Within anisotropic Eliashberg theory in r2SCAN, Mg3B2O2 [No. 166] is found to have a superconducting temperature by anisotropic Eliashberg theory in r2SCAN, with any correction for spin-orbit coupling of 31.2 K.
Within DFT-PBEsol, Li6C3Cl2 [No. 12] is found to have a net moment of 0.00 μB per atom.